Calculated properties

With transition-state theory on optB88-vdW//r²SCAN+rVV10 (no better than guessing on published processes), we obtain for the initial uptake of (1-ethyl-1,4-cyclohexadiene)(ethylbenzene)ruthenium after the inhibitor butanal (100 Pa; a full layer wherever it stays) on bare TiN(100) against amorphous SiO$_{2}$ terminated by 4.1 OH per nm² (10 Pa precursor partial pressure) (remark: r2SCAN+rVV10 missed its lab check on sticking probabilities; first steps on ideal surfaces, not a film's selectivity; one patch of a glass that a learned potential made; the limits are for a further step that takes 1 s or no time; the reference surface relaxed to a lower form; the slab has a lower form; this approach missed its lab check on selectivity; uptake on SiO2 is rough; uptake on TiN(100) may be too low) a lower bound on log₁₀(r_TiN(100)/r_SiO$_{2}$) at 250 °C of -47.1, a lower bound on log₁₀(r_TiN(100)/r_SiO$_{2}$) at 350 °C of -40.4, an upper limit of the base-10 logarithm of the uptake rate on TiN(100) relative to SiO$_{2}$ at 250 °C of -42.6 and an upper limit of the base-10 logarithm of the uptake rate on TiN(100) relative to SiO$_{2}$ at 350 °C of -34.5.
Calculations on Pt at the Mg position in MgO (magnesium oxide) [Fm$\bar{3}$m, #225] (neutral charge state, spin moment 2 μ$_{B}$, defect density 1×10²⁰ cm⁻³) with PBEsol (partly with r²SCAN force constants) + T-matrix and Boltzmann transport (remark: the same calculation in r2SCAN missed its lab check; leaves out scattering by the defect's spin or reorientation) yield a phonon thermal conductivity at 300 K with the defect's mass mismatch but unchanged force constants of 41.9 W/(m·K) and a lattice thermal conductivity at 300 K with defect scattering from force-constant changes only of 45.8 W/(m·K).
Calculations on a Ga atom (bonded to 6 O; 3.29 Å from the defect) at an O vacancy (charge 0; the missing O was bonded to 1 In and 2 Ga; nearest metals Ga at 1.6 Å, In at 1.6 Å, Ga at 2.7 Å, Ga at 3.0 Å and In at 3.2 Å) in amorphous In-Ga-O with In:Ga = 1:1 with HSE06 on r²SCAN geometries (remark: such values missed their lab check; a learned potential made the glass) yield a ⁷¹Ga quadrupolar coupling constant C_Q of -11.7 MHz.
With r²SCAN on HSE06 geometries, we obtain for F on O's site next to a vacancy of Sn in rutile SnO2 [P42/mnm] (charge -2, spin 1/2, about C1 symmetry, nucleus: Sn with 6 O at 2.06 to 2.08 Å, 3.57 Å from the atom with the most spin) (remark: the isotropic part lacks core polarization) an a$_{iso}$(¹¹⁹Sn) of 35.1 MHz and a ¹¹⁹Sn dipolar hyperfine coupling T (A∥ = a$_{iso}$ + 2T) of -1.01 MHz.
With r²SCAN with semicore states, we obtain for an In atom (bonded to 4 O at 2.03 to 2.11 Å) in a-InGaZnO (In:Ga:Zn = 4:2:3) (defect-free quenched configuration #1) (remark: such values missed their lab check, which had only other elements; a learned potential made the glass) a C_Q(¹¹⁵In) of 404 MHz.
With harmonic transition-state theory on rev-vdW-DF2, we obtain for the reaction CH3CCHC(CH)O* + O* → CH3CCHC(C)O* + OH* on Mo(321) (remark: this method missed its lab check on barriers) a log10 of the forward rate coefficient in s⁻¹ per surface site at 200 °C, for unit coverages of the reactants of 1.6, a log10 of the forward rate coefficient in s⁻¹ per surface site at 300 °C, for unit coverages of the reactants of 3.6, a log10 of the forward rate coefficient in s⁻¹ per surface site at 400 °C, for unit coverages of the reactants of 5.0 and a log10(k$_{rev}$/s⁻¹) at 300 °C, per site at unit coverages of 4.8.
With DFT-r2SCAN, we obtain for a Zn atom (bonded to 4 O; 3.78 Å from the defect) at interstitial H (charge -1; as H on metal; nearest metals Zn at 1.7 Å, In at 2.0 Å, Ga at 2.4 Å, Zn at 3.0 Å and Ga at 3.1 Å) in a-InGaZnO$_{4}$ obtained at a quenching rate of 3 K ps⁻¹ (remark: such values missed their lab check; a learned potential made the glass; usually not the lowest form at this charge) a ⁶⁷Zn quadrupolar coupling constant C_Q of 45.4 MHz and a quadrupolar asymmetry of 0.46.
With r²SCAN+rVV10//rev-vdW-DF2, we obtain for the reaction Al(N(CH3)2)(CH3)2* → Al(CH3)2* + N(CH3)2* on Al/Sc-terminated Al3Sc(111) (remark: the same calculation in rev-vdW-DF2 missed its lab check) an intrinsic activation energy of the surface step, from the adsorbed reactant of 0.63 eV and an E$_{TS}$ − E(gas-phase reactant) of -1.14 eV.
With DFT-PBEsol, we obtain for C hopping between interstitial positions in baddeleyite (zirconium dioxide) (path: the lowest for long-range travel within one plane, charge -2) (remark: not checked against measurements) a lowest principal value of the elastic dipole difference, saddle point minus orientation-averaged ground state (positive = expansive) of -9.1 eV, a middle principal value of the elastic dipole difference between the transition state and the orientational average of the ground state, positive for expansion of 1.1 eV and a largest principal value of the saddle-point elastic dipole tensor relative to the orientationally averaged ground-state dipole tensor (positive for lattice expansion) of 7.5 eV.
Calculations on a single N_Ru defect on a site 2.3 Å under the stepped (10$\bar{1}$5) surface of Ru (N moves off-site on relaxation) with BEEF-vdW on rescaled rev-vdW-DF2 geometries (remark: the same calculation in rev-vdW-DF2 missed its lab check on pure metals) yield an E$_{subst}$ for N replacing Ru, with μ(N) = E(NH$_{3}$, gas) − (3/2)E(H$_{2}$, gas) and μ(Ru) = E(solid Ru) per atom of 2.22 eV and a ΔE$_{seg}$ (this site minus the equivalent site at 3.9 Å depth) of -1.53 eV.
Calculations on the reaction [C2H3O2]* + MoCl5 → Cl* + [C2H3O2]MoCl4* at a full inhibitor layer of acetic acid (bound by AcOH + OH* → C2H3O2* + H2O; 5.6 per nm²), less one molecule per cell, on Cu$_{2}$O(100) with 5.6 bridging OH/nm² (model of native copper oxide) (lateral cell area 1.43 nm², under 10 Pa of gas) with transition-state theory on optB88-vdW//r²SCAN+rVV10 (remark: not checked against measurements; from a constrained structure, not a true saddle; the constraint may raise the top; with estimated vibrations) yield a log10 of the rate constant from the adsorbed state in s⁻¹ at 400 °C of 9.7.
With r²SCAN-D4//ωB97X-D3(BJ), we obtain for dissociative electron ionisation of an isolated SiCl(NH$_{2}$)$_{2}$ molecule into Si(NH$_{2}$)$_{2}$⁺, atomic chlorine and 2 outgoing electrons (remark: not checked against measurements) a thermodynamic energy threshold E$_{thr}$ at 0 K of 11.01 eV.